Relaxed structures from a DFT study of Ru on Ir's site at the 1/2⟨110⟩ 60° dislocation in Ir (Fm-3m)

They can include metastable forms and reference structures, such as a clean host or a free molecule. Learned potentials proposed many of the starting structures, and made any amorphous part.

The defect in the dipole's cell (Ir629Ru), relaxed in PBEsol with the first 429 atoms held:
630
Lattice="41.2196 0 -0.6772 1.2199 26.5685 0.7014 0 0 8.1259" pbc="T T T"
Ir 29.19 1.041 -0.292
Ir 24.336 1.26 -0.314
Ir 26.027 3.374 -0.24
Ir 27.737 5.492 -0.171
Ir 22.82 5.698 -0.175
Ir 24.94 7.872 -0.109
Ir 20.484 8.04 -0.073
Ir 26.536 10.019 -0.053
Ir 41.806 18.627 -0.056
Ir 16.011 7.983 0.024
Ir 21.998 10.23 -0.01
Ir 28.119 12.183 -0.007
Ir 23.564 12.403 0.025
Ir 29.71 14.351 0.036
Ir 17.475 10.246 0.074
Ir 19.005 12.484 0.07
Ir 25.146 14.57 0.064
Ir 15.953 14.682 0.139
Ir 20.551 14.695 0.09
Ir 31.289 16.51 0.081
Ir 26.728 16.74 0.107
Ir 22.118 16.889 0.12
Ir 37.31 18.581 0.092
Ir 32.864 18.65 0.14
Ir 12.946 10.178 0.213
Ir 14.444 12.432 0.158
Ir 11.351 14.57 0.23
Ir 28.342 18.902 0.157
Ir 23.715 19.074 0.159
Ir 35.217 20.875 0.216
Ir 30.177 21.048 0.21
Ir 25.382 21.24 0.206
Ir 11.497 7.925 0.259
Ir 9.859 12.287 0.304
Ir 40.238 20.882 0.269
Ir 36.831 23.016 0.337
Ir 31.897 23.159 0.285
Ir 27.056 23.379 0.269
Ir 28.732 25.497 0.338
Ir 23.893 25.694 0.313
Ir 8.376 9.992 0.387
Ir 6.76 14.384 0.36
Ir 3.665 16.476 0.445
Ir 33.594 25.281 0.363
Ir 41.779 23.073 0.463
Ir 7.292 1.122 0.678
Ir 8.803 3.365 0.669
Ir 10.305 5.602 0.677
Ir 12.145 1.304 0.775
Ir 17.028 1.386 0.948
Ir 13.699 3.519 0.879
Ir 21.9 1.357 1.022
Ir 18.641 3.585 1.041
Ir 26.766 1.15 1.052
Ir 28.447 3.265 1.122
Ir 23.597 3.489 1.104
Ir 15.245 5.711 1.092
Ir 25.317 5.599 1.183
Ir 20.22 5.746 1.175
Ir 27.206 7.746 1.238
Ir 18.258 8.008 1.315
Ir 22.705 7.995 1.259
Ir 24.265 10.141 1.319
Ir 3.972 20.985 1.343
Ir 19.733 10.259 1.379
Ir 25.842 12.299 1.363
Ir 21.284 12.469 1.398
Ir 27.432 14.466 1.405
Ir 22.851 14.649 1.43
Ir 39.549 18.618 1.397
Ir 5.482 23.209 1.39
Ir 6.988 25.452 1.382
Ir 13.752 7.978 1.495
Ir 15.216 10.219 1.49
Ir 16.726 12.467 1.462
Ir 13.652 14.636 1.533
Ir 18.251 14.704 1.465
Ir 29.015 16.632 1.451
Ir 24.428 16.827 1.468
Ir 15.171 16.891 1.512
Ir 19.802 16.921 1.481
Ir 35.088 18.574 1.476
Ir 30.62 18.785 1.506
Ir 12.038 19.034 1.535
Ir 26.037 19 1.513
Ir 16.707 19.131 1.51
Ir 21.382 19.122 1.511
Ir 8.789 21.141 1.481
Ir 13.537 21.285 1.504
Ir 18.272 21.353 1.531
Ir 10.291 23.387 1.456
Ir 15.081 23.522 1.514
Ir 11.82 25.629 1.454
Ir 12.154 12.372 1.579
Ir 9.054 14.484 1.645
Ir 10.546 16.768 1.584
Ir 7.398 18.868 1.626
Ir 32.638 20.94 1.566
Ir 37.769 20.859 1.583
Ir 27.77 21.151 1.564
Ir 23.007 21.306 1.554
Ir 29.471 23.274 1.63
Ir 24.653 23.467 1.613
Ir 19.867 23.557 1.579
Ir 16.652 25.742 1.564
Ir 21.483 25.749 1.647
Ir 9.222 7.81 1.74
Ir 10.664 10.097 1.656
Ir 7.565 12.187 1.735
Ir 5.95 16.577 1.71
Ir 39.316 23.04 1.737
Ir 34.341 23.053 1.656
Ir 31.159 25.386 1.703
Ir 26.309 25.604 1.682
Ir 2.84 18.652 1.851
Ir 9.719 1.218 2.072
Ir 11.224 3.461 2.081
Ir 14.583 1.353 2.225
Ir 19.468 1.397 2.347
Ir 16.165 3.555 2.34
Ir 12.782 5.647 2.277
Ir 29.19 1.041 2.416
Ir 24.336 1.26 2.395
Ir 21.138 3.581 2.435
Ir 1.477 20.935 2.418
Ir 26.027 3.374 2.469
Ir 27.737 5.492 2.538
Ir 17.706 5.741 2.507
Ir 22.82 5.698 2.534
Ir 24.94 7.872 2.6
Ir 20.484 8.04 2.636
Ir 16.011 7.983 2.732
Ir 26.536 10.019 2.656
Ir 21.998 10.23 2.698
Ir 28.119 12.183 2.702
Ir 23.564 12.403 2.733
Ir 29.71 14.351 2.745
Ir 41.806 18.627 2.653
Ir 3.046 23.114 2.665
Ir 17.475 10.246 2.783
Ir 19.005 12.484 2.778
Ir 25.146 14.57 2.772
Ir 15.953 14.682 2.848
Ir 20.551 14.695 2.799
Ir 31.289 16.51 2.79
Ir 26.728 16.74 2.816
Ir 17.486 16.921 2.847
Ir 22.118 16.889 2.828
Ir 37.31 18.581 2.8
Ir 32.864 18.65 2.849
Ir 6.395 21.055 2.807
Ir 11.166 21.22 2.848
Ir 7.888 23.301 2.78
Ir 12.688 23.464 2.837
Ir 9.407 25.544 2.772
Ir 12.946 10.178 2.922
Ir 14.444 12.432 2.867
Ir 11.351 14.57 2.938
Ir 12.857 16.839 2.896
Ir 28.342 18.902 2.866
Ir 9.711 18.96 2.923
Ir 14.371 19.093 2.871
Ir 19.045 19.142 2.863
Ir 23.715 19.074 2.867
Ir 35.217 20.875 2.925
Ir 30.177 21.048 2.919
Ir 25.382 21.24 2.915
Ir 15.905 21.333 2.87
Ir 20.639 21.343 2.898
Ir 17.475 23.554 2.904
Ir 14.233 25.7 2.857
Ir 11.497 7.925 2.968
Ir 9.859 12.287 3.013
Ir 8.244 16.68 2.993
Ir 40.238 20.882 2.977
Ir 36.831 23.016 3.045
Ir 31.897 23.159 2.993
Ir 27.056 23.379 2.977
Ir 22.258 23.529 2.953
Ir 28.732 25.497 3.046
Ir 23.893 25.694 3.022
Ir 19.07 25.762 2.969
Ir 8.376 9.992 3.096
Ir 6.76 14.384 3.069
Ir 5.106 18.754 3.079
Ir 33.594 25.281 3.072
Ir 3.665 16.476 3.154
Ir 41.779 23.073 3.171
Ir 7.292 1.122 3.386
Ir 8.803 3.365 3.377
Ir 10.305 5.602 3.386
Ir 12.145 1.304 3.484
Ir 13.699 3.519 3.587
Ir 17.028 1.386 3.657
Ir 21.9 1.357 3.731
Ir 18.641 3.585 3.749
Ir 26.766 1.15 3.761
Ir 28.447 3.265 3.831
Ir 23.597 3.489 3.813
Ir 15.245 5.711 3.801
Ir 25.317 5.599 3.892
Ir 20.22 5.746 3.883
Ir 27.206 7.746 3.947
Ir 18.258 8.008 4.023
Ir 22.705 7.995 3.968
Ir 24.265 10.141 4.028
Ir 19.733 10.259 4.088
Ir 25.842 12.299 4.071
Ir 21.284 12.469 4.106
Ir 27.432 14.466 4.114
Ir 22.851 14.649 4.139
Ir 39.549 18.618 4.106
Ir 3.972 20.985 4.051
Ir 5.482 23.209 4.098
Ir 6.988 25.452 4.091
Ir 13.752 7.978 4.203
Ir 15.216 10.219 4.199
Ir 16.726 12.467 4.17
Ir 13.652 14.636 4.241
Ir 18.251 14.704 4.174
Ir 29.015 16.632 4.16
Ir 24.428 16.827 4.177
Ir 15.171 16.891 4.221
Ir 19.802 16.921 4.19
Ir 35.088 18.574 4.184
Ir 30.62 18.785 4.215
Ir 12.038 19.034 4.244
Ir 26.037 19 4.222
Ir 16.707 19.132 4.218
Ir 21.382 19.122 4.219
Ir 8.789 21.141 4.19
Ir 13.537 21.285 4.213
Ir 18.272 21.353 4.239
Ir 10.291 23.387 4.164
Ir 15.081 23.522 4.222
Ir 11.82 25.629 4.163
Ir 12.154 12.372 4.288
Ir 10.546 16.768 4.292
Ir 7.398 18.868 4.335
Ir 32.638 20.94 4.275
Ir 37.769 20.859 4.292
Ir 27.77 21.151 4.273
Ir 23.007 21.306 4.263
Ir 29.471 23.274 4.339
Ir 24.653 23.467 4.322
Ir 19.867 23.557 4.287
Ir 16.652 25.742 4.273
Ir 9.222 7.81 4.449
Ir 10.664 10.097 4.365
Ir 7.565 12.187 4.444
Ir 9.054 14.484 4.353
Ir 5.95 16.577 4.419
Ir 39.316 23.04 4.446
Ir 34.341 23.053 4.365
Ir 31.159 25.386 4.411
Ir 26.309 25.604 4.39
Ir 21.483 25.749 4.355
Ir 2.84 18.652 4.56
Ir 9.719 1.218 4.78
Ir 11.224 3.461 4.79
Ir 14.583 1.353 4.933
Ir 16.165 3.555 5.048
Ir 12.782 5.647 4.985
Ir 29.19 1.041 5.125
Ir 24.336 1.26 5.103
Ir 19.468 1.397 5.056
Ir 21.138 3.581 5.144
Ir 1.477 20.935 5.127
Ir 26.027 3.374 5.178
Ir 27.737 5.492 5.246
Ir 17.706 5.741 5.216
Ir 22.82 5.698 5.243
Ir 24.94 7.872 5.308
Ir 20.484 8.04 5.344
Ir 16.011 7.983 5.441
Ir 26.536 10.019 5.365
Ir 21.998 10.23 5.407
Ir 28.119 12.183 5.411
Ir 23.564 12.403 5.442
Ir 41.806 18.627 5.361
Ir 3.046 23.114 5.374
Ir 17.475 10.246 5.492
Ir 19.005 12.484 5.487
Ir 29.71 14.351 5.454
Ir 25.146 14.57 5.481
Ir 20.551 14.695 5.508
Ir 31.289 16.51 5.499
Ir 26.728 16.74 5.525
Ir 22.118 16.889 5.537
Ir 37.31 18.581 5.509
Ir 6.395 21.055 5.516
Ir 7.888 23.301 5.489
Ir 12.688 23.464 5.546
Ir 9.407 25.544 5.481
Ir 12.946 10.178 5.63
Ir 14.444 12.432 5.576
Ir 11.351 14.57 5.647
Ir 15.953 14.682 5.556
Ir 12.857 16.839 5.605
Ir 17.486 16.921 5.556
Ir 32.864 18.65 5.557
Ir 28.342 18.902 5.574
Ir 9.711 18.96 5.631
Ir 14.371 19.093 5.58
Ir 19.045 19.142 5.572
Ir 23.715 19.074 5.576
Ir 35.217 20.875 5.634
Ir 30.177 21.048 5.628
Ir 11.166 21.22 5.557
Ir 25.382 21.24 5.623
Ir 15.905 21.333 5.579
Ir 20.639 21.343 5.607
Ir 17.475 23.554 5.613
Ir 14.233 25.7 5.565
Ir 11.497 7.925 5.676
Ir 9.859 12.287 5.722
Ir 8.244 16.68 5.702
Ir 40.238 20.882 5.686
Ir 31.897 23.159 5.702
Ir 27.056 23.379 5.686
Ir 22.258 23.529 5.662
Ir 23.893 25.694 5.73
Ir 19.07 25.762 5.678
Ir 8.376 9.992 5.804
Ir 6.76 14.384 5.778
Ir 5.106 18.754 5.788
Ir 36.831 23.016 5.754
Ir 33.594 25.281 5.78
Ir 28.732 25.497 5.755
Ir 3.665 16.476 5.862
Ir 41.779 23.073 5.88
Ir 7.292 1.122 6.095
Ir 8.803 3.365 6.086
Ir 10.305 5.602 6.094
Ir 12.145 1.304 6.192
Ir 13.699 3.519 6.296
Ir 17.028 1.386 6.366
Ir 21.9 1.357 6.439
Ir 26.766 1.15 6.47
Ir 28.447 3.265 6.539
Ir 23.597 3.489 6.521
Ir 18.641 3.585 6.458
Ir 15.245 5.711 6.509
Ir 25.317 5.599 6.6
Ir 20.22 5.746 6.592
Ir 27.206 7.746 6.655
Ir 18.258 8.008 6.732
Ir 22.705 7.995 6.677
Ir 24.265 10.141 6.737
Ir 19.733 10.259 6.796
Ir 25.842 12.299 6.78
Ir 21.284 12.469 6.815
Ir 27.432 14.466 6.823
Ir 22.851 14.649 6.848
Ir 39.549 18.618 6.814
Ir 3.972 20.985 6.76
Ir 5.482 23.209 6.807
Ir 6.988 25.452 6.799
Ir 13.752 7.978 6.912
Ir 15.216 10.219 6.908
Ir 16.726 12.467 6.879
Ir 18.251 14.704 6.882
Ir 29.015 16.632 6.869
Ir 24.428 16.827 6.886
Ir 15.171 16.891 6.929
Ir 19.802 16.921 6.899
Ir 35.088 18.574 6.893
Ir 30.62 18.785 6.923
Ir 26.037 19 6.931
Ir 16.707 19.132 6.927
Ir 21.382 19.122 6.928
Ir 8.789 21.141 6.899
Ir 13.537 21.285 6.922
Ir 18.272 21.353 6.948
Ir 10.291 23.387 6.873
Ir 15.081 23.522 6.931
Ir 11.82 25.629 6.871
Ir 12.154 12.372 6.997
Ir 13.652 14.636 6.95
Ir 10.546 16.768 7.001
Ir 7.398 18.868 7.043
Ir 12.038 19.034 6.952
Ir 32.638 20.94 6.983
Ir 37.769 20.859 7.001
Ir 27.77 21.151 6.981
Ir 23.007 21.306 6.971
Ir 29.471 23.274 7.048
Ir 24.653 23.467 7.03
Ir 19.867 23.557 6.996
Ir 16.652 25.742 6.982
Ir 10.664 10.097 7.074
Ir 9.054 14.484 7.062
Ir 5.95 16.577 7.128
Ir 34.341 23.053 7.074
Ir 31.159 25.386 7.12
Ir 26.309 25.604 7.099
Ir 21.483 25.749 7.064
Ir 9.222 7.81 7.158
Ir 7.565 12.187 7.153
Ir 39.316 23.04 7.155
Ir 2.84 18.652 7.269
Ir 9.719 1.218 7.489
Ir 11.224 3.461 7.498
Ir 14.583 1.353 7.642
Ir 12.782 5.647 7.694
Ir 19.468 1.397 7.765
Ir 16.165 3.555 7.757
Ir 1.477 20.935 7.836
Ir 21.138 3.581 7.852
Ir 17.706 5.741 7.925
Ir 3.046 23.114 8.083
Ir 6.395 21.055 8.225
Ir 7.888 23.301 8.198
Ir 9.407 25.544 8.19
Ir 12.857 16.839 8.313
Ir 17.486 16.921 8.265
Ir 9.711 18.96 8.34
Ir 14.371 19.093 8.289
Ir 19.045 19.142 8.28
Ir 11.166 21.22 8.266
Ir 15.905 21.333 8.287
Ir 20.639 21.343 8.316
Ir 12.688 23.464 8.254
Ir 17.475 23.554 8.321
Ir 14.233 25.7 8.274
Ir 8.244 16.68 8.411
Ir 22.258 23.529 8.371
Ir 19.07 25.762 8.387
Ir 5.106 18.754 8.497
Ir 34.02 0.873 -0.262
Ir 38.848 0.856 -0.191
Ir 35.641 3.054 -0.194
Ir 30.854 3.17 -0.224
Ir 32.511 5.323 -0.163
Ir 40.428 3.071 -0.131
Ir 37.255 5.264 -0.141
Ir 34.15 7.5 -0.118
Ru 38.822 7.468 -0.115
Ir 29.502 7.64 -0.119
Ir 35.736 9.692 -0.085
Ir 40.361 9.691 -0.11
Ir 31.114 9.809 -0.073
Ir 37.293 11.899 -0.063
Ir 38.824 14.13 -0.053
Ir 40.341 16.377 -0.074
Ir 32.693 11.982 -0.032
Ir 34.266 14.156 0.003
Ir 35.823 16.353 0.028
Ir 5.27 12.09 0.448
Ir 38.462 25.214 0.426
Ir 2.271 7.549 0.544
Ir 6.922 7.704 0.468
Ir 3.772 9.81 0.504
Ir 2.172 14.211 0.517
Ir 2.462 0.95 0.603
Ir 3.996 3.191 0.607
Ir 0.759 5.303 0.563
Ir 5.506 5.436 0.586
Ir 0.672 11.954 0.553
Ir 36.432 0.847 1.12
Ir 31.608 0.943 1.074
Ir 33.252 3.098 1.144
Ir 38.035 3.05 1.187
Ir 34.883 5.275 1.199
Ir 39.61 5.272 1.222
Ir 30.131 5.397 1.186
Ir 36.494 7.468 1.232
Ir 41.149 7.495 1.23
Ir 31.819 7.557 1.234
Ir 33.422 9.736 1.276
Ir 38.054 9.672 1.254
Ir 28.818 9.904 1.289
Ir 34.993 11.923 1.308
Ir 39.59 11.91 1.265
Ir 30.401 12.073 1.334
Ir 36.546 14.123 1.334
Ir 41.103 14.159 1.255
Ir 38.083 16.353 1.338
Ir 2.131 25.278 1.272
Ir 31.986 14.239 1.375
Ir 33.557 16.403 1.414
Ir 36.026 25.219 1.743
Ir 6.079 9.894 1.807
Ir 4.466 14.287 1.795
Ir 40.907 25.241 1.844
Ir 0.048 0.887 1.904
Ir 1.6 3.12 1.933
Ir 3.13 5.362 1.928
Ir 4.602 7.619 1.871
Ir 1.459 9.745 1.895
Ir 2.972 12.01 1.861
Ir 1.386 16.41 1.887
Ir 4.875 1.032 1.997
Ir 6.398 3.274 1.99
Ir 7.892 5.521 1.959
Ir 34.02 0.874 2.447
Ir 38.848 0.855 2.517
Ir 35.644 3.057 2.515
Ir 30.854 3.169 2.485
Ir 32.511 5.322 2.545
Ir 40.43 3.067 2.579
Ir 37.248 5.256 2.566
Ir 34.146 7.5 2.592
Ir 38.822 7.467 2.578
Ir 29.503 7.64 2.59
Ir 35.737 9.692 2.623
Ir 40.365 9.699 2.598
Ir 31.114 9.809 2.636
Ir 37.291 11.903 2.647
Ir 40.341 16.377 2.635
Ir 32.693 11.983 2.676
Ir 38.824 14.13 2.656
Ir 34.266 14.156 2.712
Ir 35.823 16.352 2.737
Ir 4.558 25.356 2.693
Ir 38.462 25.214 3.134
Ir 6.921 7.704 3.177
Ir 3.773 9.811 3.212
Ir 5.27 12.091 3.157
Ir 2.171 14.21 3.225
Ir 2.463 0.95 3.312
Ir 3.996 3.19 3.316
Ir 0.759 5.303 3.272
Ir 5.505 5.436 3.295
Ir 2.275 7.549 3.255
Ir 0.67 11.95 3.262
Ir 36.432 0.846 3.828
Ir 31.608 0.943 3.783
Ir 33.252 3.097 3.852
Ir 38.035 3.05 3.896
Ir 34.882 5.275 3.909
Ir 39.613 5.265 3.937
Ir 30.131 5.397 3.894
Ir 36.487 7.469 3.947
Ir 41.156 7.496 3.944
Ir 31.819 7.557 3.943
Ir 33.422 9.737 3.985
Ir 38.051 9.679 3.968
Ir 28.818 9.905 3.998
Ir 34.992 11.923 4.017
Ir 39.59 11.911 3.974
Ir 30.401 12.073 4.043
Ir 36.545 14.123 4.043
Ir 41.104 14.159 3.964
Ir 38.084 16.354 4.047
Ir 2.13 25.278 3.98
Ir 31.986 14.239 4.084
Ir 33.557 16.403 4.122
Ir 6.079 9.894 4.516
Ir 4.466 14.287 4.503
Ir 36.027 25.219 4.452
Ir 0.049 0.886 4.613
Ir 1.601 3.12 4.642
Ir 3.13 5.362 4.637
Ir 4.603 7.618 4.58
Ir 1.46 9.745 4.604
Ir 2.971 12.01 4.569
Ir 1.386 16.41 4.596
Ir 40.907 25.241 4.552
Ir 4.875 1.032 4.705
Ir 6.399 3.274 4.699
Ir 7.892 5.521 4.667
Ir 34.02 0.874 5.156
Ir 38.848 0.855 5.226
Ir 35.644 3.057 5.225
Ir 30.854 3.169 5.194
Ir 40.43 3.067 5.284
Ir 32.51 5.322 5.254
Ir 37.248 5.256 5.276
Ir 34.146 7.499 5.297
Ir 38.821 7.468 5.318
Ir 29.503 7.64 5.297
Ir 35.737 9.692 5.332
Ir 40.365 9.699 5.308
Ir 31.114 9.809 5.345
Ir 40.341 16.377 5.343
Ir 37.292 11.903 5.353
Ir 32.693 11.982 5.385
Ir 38.824 14.13 5.364
Ir 34.266 14.156 5.421
Ir 35.823 16.352 5.446
Ir 4.559 25.356 5.402
Ir 38.462 25.214 5.843
Ir 6.921 7.704 5.886
Ir 3.773 9.811 5.921
Ir 5.27 12.091 5.865
Ir 2.171 14.21 5.934
Ir 2.463 0.95 6.021
Ir 3.996 3.19 6.024
Ir 0.759 5.303 5.981
Ir 5.505 5.436 6.004
Ir 2.275 7.549 5.96
Ir 0.67 11.95 5.971
Ir 36.432 0.847 6.537
Ir 31.608 0.943 6.492
Ir 33.252 3.098 6.561
Ir 38.035 3.051 6.605
Ir 34.883 5.275 6.618
Ir 30.131 5.397 6.603
Ir 39.611 5.272 6.651
Ir 36.493 7.469 6.661
Ir 41.148 7.496 6.658
Ir 31.819 7.557 6.652
Ir 33.422 9.736 6.693
Ir 38.054 9.671 6.682
Ir 28.819 9.904 6.706
Ir 34.993 11.923 6.726
Ir 39.59 11.91 6.684
Ir 41.103 14.159 6.672
Ir 2.13 25.278 6.688
Ir 30.401 12.073 6.752
Ir 36.546 14.122 6.752
Ir 31.987 14.239 6.793
Ir 33.557 16.403 6.831
Ir 38.083 16.353 6.756
Ir 6.079 9.894 7.225
Ir 4.466 14.287 7.212
Ir 36.027 25.219 7.161
Ir 0.048 0.887 7.322
Ir 3.13 5.362 7.346
Ir 4.603 7.618 7.289
Ir 1.459 9.745 7.314
Ir 2.971 12.01 7.278
Ir 1.386 16.41 7.304
Ir 40.907 25.241 7.261
Ir 4.875 1.032 7.414
Ir 1.601 3.12 7.351
Ir 6.399 3.274 7.407
Ir 7.892 5.521 7.376
Ir 4.558 25.356 8.111
